DFT (r2SCAN) gives ScNbSi2 (space group P2/c) a small-sphere absorption in water over the 400–700 nm range of 14 μm²/μm³ and a small-sphere absorption in water over the 700–1350 nm range of 5.7 μm²/μm³. DFT (r2SCAN) predicts that CuPd6Co (space group Fm-3m) has a small-sphere absorption in water over the 400–700 nm range of 16 μm²/μm³ and a small-sphere absorption in water over the 700–1350 nm range of 3.2 μm²/μm³. DFT (r2SCAN) predicts that GaPd2Ca5 (space group I4/mcm) has a small-sphere absorption in water over the 400–700 nm range of 34 μm²/μm³ and a small-sphere absorption in water over the 700–1350 nm range of 5.3 μm²/μm³. DFT (r2SCAN) gives Ru3Ge7 (space group Im-3m) a small-sphere absorption in water over the 400–700 nm range of 9.2 μm²/μm³ and a small-sphere absorption in water over the 700–1350 nm range of 7.2 μm²/μm³. DFT (r2SCAN) predicts that Rh3MnNb2 (space group Cmmm) has a small-sphere absorption in water over the 400–700 nm range of 8.3 μm²/μm³ and a small-sphere absorption in water over the 700–1350 nm range of 3.6 μm²/μm³. DFT (r2SCAN) gives UIrPt4 (space group F-43m) a small-sphere absorption in water over the 400–700 nm range of 12 μm²/μm³ and a small-sphere absorption in water over the 700–1350 nm range of 3.0 μm²/μm³. DFT (r2SCAN) gives Zn3AgY4 (space group R-3m) a small-sphere absorption in water over the 400–700 nm range of 19 μm²/μm³ and a small-sphere absorption in water over the 700–1350 nm range of 8.4 μm²/μm³. DFT (r2SCAN) predicts that NiHf4C2 (space group Cmcm) has a small-sphere absorption in water over the 400–700 nm range of 18 μm²/μm³ and a small-sphere absorption in water over the 700–1350 nm range of 6.0 μm²/μm³. DFT (r2SCAN) predicts that ordered Sn0.5Ge0.5S (space group Pmm2) has a small-sphere absorption in water over the 400–700 nm range of 8.1 μm²/μm³ and a small-sphere absorption in water over the 700–1350 nm range of 2.1 μm²/μm³. DFT (r2SCAN) predicts that Au2YLa2 (space group P4/mbm) has a small-sphere absorption in water over the 400–700 nm range of 34 μm²/μm³ and a small-sphere absorption in water over the 700–1350 nm range of 4.5 μm²/μm³. DFT (r2SCAN) gives SrCaCu2Ga2 (space group P-3m1) a small-sphere absorption in water over the 400–700 nm range of 43 μm²/μm³ and a small-sphere absorption in water over the 700–1350 nm range of 5.3 μm²/μm³. DFT (r2SCAN) predicts that Ba3Al2SnGe (space group Imm2) has a small-sphere absorption in water over the 400–700 nm range of 13 μm²/μm³ and a small-sphere absorption in water over the 700–1350 nm range of 4.3 μm²/μm³.